Simulation summary

Calculations on Cd2Zn2STe2Se (Pm) with PET-OMAD-S (machine-learned potential) yield a volume per atom of 27.1 A^3/atom.
With optB88-vdW, we obtain for δ-Al3Pd2 (under 3 GPa) a volume per atom of 15.9 A^3/atom.